Simulation summary

Crystal	System	Method	Remark	Electrostatic potential jump across the slab, top minus bottom vacuum [V]
monolayer WSe2 on a polar monolayer of CuBiP2Se6	2×2 on 1×1 cells, the polar layer strained to fit, the polar layer's dipole away from WSe2, which lies on its side without the Cu	HSE06-D3(BJ) on r2SCAN+rVV10 geometries	not checked against measurements	-0.266
SnS<sub>2</sub>/In<sub>2</sub>Te<sub>3</sub> heterobilayer with polar α-In<sub>2</sub>Se<sub>3</sub>-type In<sub>2</sub>Te<sub>3</sub>	(2×2)/(√3×√3)R30° supercell, polar layer strained to match, polarization pointing toward SnS<sub>2</sub> on its tetrahedral side	rev-vdW-DF2	not checked against measurements; rough, as the gap is nearly or fully closed	-0.002
monolayer PtS2 on a polar monolayer of α-In2Se3-type Ga2Te3	2×2 on √3×√3 cells, rotated by 30°, the polar layer strained to fit, the polar layer's dipole away from PtS2, which lies on its sixfold side	optB86b-vdW	not checked against measurements; rough, as the gap is nearly or fully closed	-0.962
WSe<sub>2</sub>/Ga<sub>2</sub>Se<sub>3</sub> heterobilayer with polar α-In<sub>2</sub>Se<sub>3</sub>-type Ga<sub>2</sub>Se<sub>3</sub>	(2×2)/(√3×√3)R30° supercell, polar layer strained to match, polarization pointing toward WSe<sub>2</sub> on its tetrahedral side	HSE06-D3(BJ) on r2SCAN+rVV10 geometries	not checked against measurements	1.280
heterobilayer with ZrS<sub>2</sub> on top of polar CuInP<sub>2</sub>Se<sub>6</sub>	commensurate √3×√3/1×1 stack, 30° relative rotation, matching strain applied to the polar layer, its dipole moment directed away from ZrS<sub>2</sub>, which faces its copper-free side	optB86b-vdW	not checked against measurements	-0.469